Q: What does r²SCAN give for tetragonal intermetallic Ca5Mg4Ga (space group No. 123)?
A: The R at λ = 450 nm is 56 %, the R at λ = 550 nm is 59 %, the R at λ = 633 nm is 64 % and the R at λ = 650 nm is 64 %.